When (cyclopentadienyl)tris(dimethylamido)hafnium adsorbed on (101) face of α-cristobalite (SiO₂) bearing 4.9 NH₂ groups per square nanometer (1.63 nm² slab cell, gas phase at 10 Pa) is calculated with transition-state theory on optB88-vdW//r2SCAN+rVV10 (remark: not checked against measurements; the slab has a lower form; the surface is metastable, as it has a lower form), the log10 of the equilibrium site occupancy (fraction of sites) by the intact molecule at 250 °C, neglecting reactions is -5.5.
We ran ωB97M-V//r2SCAN+rVV10 on an inhibitor layer of (dimethylamino)dimethyl(octyl)silane (bound by SiMe2(nOct)(NMe2) + H* → SiC10H23* + C2H7N) on amorphous HfO₂ with 6.7 OH/nm² (slab cell with a surface area of 1.19 nm²) (remark: r2SCAN+rVV10 missed its lab check on layers' densities and losses; one patch of a glass that a learned potential made; sensitive to the site; this layer may not form) and found that its differential adsorption reaction energy per molecule, 0 → 0.8 molecules/nm² (negative = exothermic) is -1.89 eV.
When tetrakis(dimethylamido)hafnium adsorbed on a full inhibitor layer of 3-hexyne (bound by hexyne + H* → C6H11*; 3.1 per nm²) on O-terminated TiN(111) with 1 ML O on the sites of the next N layer and H on 1/3 of the O atoms (slab cell with a surface area of 1.62 nm²) is calculated with transition-state theory on r2SCAN+rVV10 (remark: not checked against measurements; with estimated vibrations), the log10 of the molecular desorption rate constant in s⁻¹ at 150 °C is 12.1.
We ran transition-state theory on optB88-vdW//r2SCAN+rVV10 on the reaction HfCl4 → HfCl3* + Cl* at a full inhibitor layer of (dimethylamino)dimethyl(3,3,3-trifluoropropyl)silane (bound by SiMe2(C2H4CF3)(NMe2) → SiC6H13NF3* + CH3*; 1.3 per nm²) on bare W(110) (1.48 nm² cell, gas at 10 Pa) (remark: not checked against measurements; the inhibitors move aside, over an unknown barrier; the product can fall back, so it assumes a further step that takes 1 s; with estimated vibrations) and found that its log10(r_net / s⁻¹) per site at 150 °C, competing reactions neglected is -0.4, its log10(r_net / s⁻¹) per site at 250 °C, competing reactions neglected is -0.3 and its log10(r_net / s⁻¹) per site at 350 °C, competing reactions neglected is -1.7.
When the reaction C7H5O2* → C7H5O* + O* at a full inhibitor layer of benzoic acid (bound by PhCOOH → C7H5O2* + ½ H2; 5.4 per nm²) on clean copper (111) surface (slab cell with a surface area of 1.48 nm²) is calculated with RPBE//r2SCAN+rVV10 (remark: r2SCAN+rVV10 missed its lab check on layers' densities and losses; other bonds change too), the E_a is 2.79 eV.
When the reaction RuO4 → RuO3* + O* at a full inhibitor layer of (dimethylamino)dimethyl(octyl)silane (bound by SiMe2(nOct)(NMe2) → SiC12H28N* + ½ H2; 1.9 per nm²) on clean ruthenium (0001) surface (slab cell with a surface area of 1.57 nm²) is calculated with r2SCAN+rVV10 (remark: an unconfirmed saddle), the smaller reactive Ru-O separation at the transition state is 2.01 angstrom and the reacting Ru-O distance at the transition state (longer of two) is 2.36 angstrom.